Calculated properties

A surface O atom (bonded to 2 Al, and to Al of the adsorbate; accepting an H bond from O; level with the adsorbate-free surface's top heavy atom) beside the adsorbed product of the step O-AlMe2* → O-Al(CH2)* + CH4 (earlier: AlMe3 monomer binds at O-H and loses Me as CH4) on (0001)-oriented α-Al2O3 with its surface hydroxylated to 15.3 bridging OH per nm² (θ = 0.73 nm⁻²) was studied in r²SCAN on r²SCAN+rVV10 geometries (remark: the product may have lower forms), where its Bader charge on O in the ground state equals -1.66 e and its Bader charge on O in the core-hole state, including the charge of the hole equals -0.95 e.

The W_Hf-Mg_Hf complex in ordered Hf0.5Zr0.5O2 in Pc (polar orthorhombic phase, Hf and Zr in alternate (001) planes, charge 0, atom: O with 1 W at 1.79 Å, 1 Zr at 2.33 Å and 1 Mg at 2.44 Å, 1.8 Å from the defect) was studied in r2SCAN meta-GGA, where its ground-state Bader charge of O equals -1.08 e and its shift in the QTAIM atomic charge of O from its value in the defect-free crystal equals 0.24 e.

Within r2SCAN meta-GGA, the Sr_Zr-Nb_Zr complex in monoclinic ZrO2 in P2_1/c (charge -1, atom: O with 1 Nb at 1.84 Å, 1 Zr at 2.18 Å and 1 Sr at 2.35 Å, 1.8 Å from the defect) is found to have a ground-state Bader charge of O of -1.17 e and a shift in the QTAIM atomic charge of O from its value in the defect-free crystal of 0.13 e.

An O atom (bonded to C; O-C 1.14 Å) of intact adsorbed Mo(CO)6 on clean h-La2O3(0001) surface (θ = 0.83 nm⁻²) was studied in r²SCAN on r²SCAN+rVV10 geometries (remark: a bond of the surface opens; a little less sure, as it converged slowly), where its Bader charge on O in the core-hole state, including the charge of the hole equals -0.68 e and its screening electrons gained by the adsorbate with the core hole (Bader count, which overstates charge transfer) equals 0.15.